First-principles data

| Compound | Symmetry | System | Method | Remark | Result |
|---|---|---|---|---|---|
| SrSnO3 | Cmcm | Si substituting for Sn, 1 in 6 | HSE06 | doubtful: it includes the strain energy of another functional's geometry | substitution energy -1.7 eV |
| Ni3AgSn2Bi | Cm | - | r2SCAN | - | average volume per atom 18 Å³/atom |
| CaSe | P63/mmc | - | PET-MAD-S 1.6 (machine-learned potential) | - | average volume per atom 32 Å³/atom |
| PbClI | P4/nmm | (100) surface, 14.2 Å film | r2SCAN | - | specific surface energy 0.1 J/m2 |
| LaCrOSe2 | C2/m | (010) surface, 3.9 Å film | r2SCAN+rVV10 | doubtful: it includes the strain energy of another functional's geometry | specific surface energy 0.8 J/m2 |
| MgIn2Se4 (magnesium indium selenide) | I-4 | - | MS1 | - | calculated maximum gap around the Fermi energy 1.906 eV; calculated HOMO-LUMO energy gap ΔE_HL 1.906 eV |
| intermetallic Fe12Pd3Pt | Im-3m | - | EAM (force field) | - | K_0 144 GPa |
| Ca4IrO6 | R-3c | F substituting for O, 1 in 24 | HSE06 | - | calculated maximum gap around the Fermi energy 2.628 eV; calculated HOMO-LUMO energy gap ΔE_HL 0.548 eV; total spin moment per cell 3 μ_B; maximum local spin moment 0.573 μ_B |
| ruthenium copper oxide Ru2CuO6 | P42/mnm | - | MACE-MPA-0 (machine-learned potential) | - | arithmetic mean of the Voigt and Reuss shear moduli 51.89 GPa; modulus of elasticity (Hill average) 142.5 GPa; second-order elastic constant C11 214.1 GPa; second-order elastic constant C12 157.5 GPa; second-order elastic constant C13 163.1 GPa; second-order elastic constant C33 329.4 GPa |
| intermetallic LaCu10In | Pmmm | neutral Cu vacancy (site 5 of 5), cell size N_atoms = 24 | HISS | - | N(E) within ~0.4 eV of E_F 0.307 states/eV per atom |
| intermetallic Mg2Ir3Zn3 | Amm2 | (010) slab, thickness t = 11.8 Å | PBEsol | - | specific surface energy 1.6 J/m2 |
| intermetallic Ca2AgCu2 | C2/c | - | PBEsol | - | N(E) within ~0.2 eV of E_F 0.442 states/eV per atom; arithmetic mean of the Voigt and Reuss shear moduli 19.98 GPa; modulus of elasticity (Hill average) 53.45 GPa; Voigt-Reuss-Hill Poisson ratio ν_VRH 0.338; longitudinal sound velocity v_l (polycrystalline) 4.001 km/s; shear sound speed (polycrystalline) 1.981 km/s |